Calculated properties

At the r2SCAN meta-GGA level, an In atom (neighbours O at 2.10, 2.12, 2.16, 2.20 and 2.25 Å; nearest metal Ga at 2.95 Å; 2.52 Å from the defect) at an O vacancy (charge +1; the missing O was bonded to 2 In and 1 Ga; nearest metals Ga at 1.9 Å, In at 1.9 Å, In at 2.5 Å, Zn at 3.2 Å and In at 3.5 Å) in a-InGaZnO4 at a low density of 5.53 g/cm³ (remark: not checked against measurements; a learned potential made the glass; this method's Ga and In couplings were 30 to 70% too small in two measured radicals; the isotropic part lacks core polarization; this form is never the stable one in HSE06) shows a ¹¹⁵In hyperfine tensor average (Axx + Ayy + Azz)/3 of 43.9 MHz, a ¹¹⁵In A-tensor principal value (smallest by absolute value) of 41.9 MHz, an intermediate-magnitude principal value of the ¹¹⁵In hyperfine tensor of 42.4 MHz and a principal value of A(¹¹⁵In) with the largest magnitude of 47.3 MHz.